Calculated properties

r²SCAN+U run on Ba5FeMo4O20 (space group I41/a), element: O finished: surface V_O formation energy = 0.48 eV
DFT-r2SCAN run on SrTe2O7 (space group P2/c, no. 13) finished: surface V_O formation energy = 0.87 eV
DFT-r2SCAN run on KBaScPoO6 (space group F-43m, no. 216), element: O finished: surface V_O formation energy = -0.31 eV
DFT-r2SCAN run on Sr2Bi3FeO12 (space group P-31m, no. 162), element: O finished: surface V_O formation energy = -0.77 eV
DFT-r2SCAN run on triclinic La2W2O9 finished: surface V_O formation energy = 5.05 eV
r²SCAN+U run on CoVO4 (space group I41md, no. 109) finished: surface V_O formation energy = 0.31 eV
DFT-r2SCAN run on Zn2PdO4 (space group P4122), element: O finished: surface V_O formation energy = 1.63 eV
r²SCAN+U+rVV10 run on Ca7AgW8O32 (space group P-4, no. 81), element: O finished: surface V_O formation energy = 2.73 eV
DFT-r2SCAN run on Li2Ni3O6 (space group C2/m, no. 12), element: O finished: surface V_O formation energy = 1.78 eV
r²SCAN+U run on NiMoO(PO4)2 (space group Pnma, no. 62) finished: surface V_O formation energy = 1.82 eV
DFT-r2SCAN run on Na2ZnCoO4 (space group P2/c), element: O finished: surface V_O formation energy = 1.54 eV
r²SCAN+U run on Fe2W2MoO12 (space group C2/c, no. 15) finished: surface V_O formation energy = 3.63 eV
r²SCAN+U run on Ni9O14 (space group P-1, no. 2), element: O finished: surface V_O formation energy = 1.14 eV
DFT-r2SCAN run on antifluorite dipotassium oxide, element: O finished: surface V_O formation energy = 3.59 eV
DFT-r2SCAN run on HfV2O7 (space group Pa-3), element: O finished: surface V_O formation energy = 3.50 eV
r²SCAN+U run on mercury(II) metavanadate (space group C2/m, no. 12), element: O finished: surface V_O formation energy = 2.73 eV